First-principles data

r²SCAN+U gives Li3Ni4FeO8 (P-1) (remark: the magnetic order is undecided) a magnetic moment per atom of 0.31 μ_B/atom.

r²SCAN+rVV10 gives CsLaS2 (P63/mmc) a magnetic moment per atom of 0.00 μ_B/atom.

r2SCAN predicts that Ni2MnGe (Pmmn) has a magnetic moment per atom of 1.12 μ_B/atom.

r2SCAN predicts that Nb5P3N (P63/mcm) has a magnetic moment per atom of 0.00 μ_B/atom.

r²SCAN+rVV10 predicts that Sr3SbI3 (Pm-3m) has a magnetic moment per atom of 0.00 μ_B/atom.

r2SCAN predicts that RaSr2WO6 (R3m) has a magnetic moment per atom of 0.00 μ_B/atom.

r2SCAN gives Sc2InGa (Cmcm) (remark: the magnetic order is undecided) a magnetic moment per atom of 0.15 μ_B/atom.

r2SCAN gives Li2Fe3Ni9Si4P3 (P-6) a magnetic moment per atom of 0.30 μ_B/atom.

r2SCAN gives Sc4ZnGa (I422) a magnetic moment per atom of 0.41 μ_B/atom.

r²SCAN+rVV10 predicts that Ra2BaAg3P3 (P-62m) has a magnetic moment per atom of 0.00 μ_B/atom.

HSE06+D3 predicts that BaCd2I6 (P-3m1) has a magnetic moment per atom of 0.00 μ_B/atom.

r2SCAN gives LaLuCo4B4 (P4/mmm) a magnetic moment per atom of 0.00 μ_B/atom.

r2SCAN gives RbAlH2 (Cmcm) a magnetic moment per atom of 0.00 μ_B/atom.

r²SCANh gives IrO2 (P42/mnm) a magnetic moment per atom of 0.28 μ_B/atom.

r2SCAN gives Sc2Ni2In (Cmmm) a magnetic moment per atom of 0.00 μ_B/atom.

r²SCAN+rVV10 predicts that HgPt(CN)2 (Fddd) has a magnetic moment per atom of 0.00 μ_B/atom.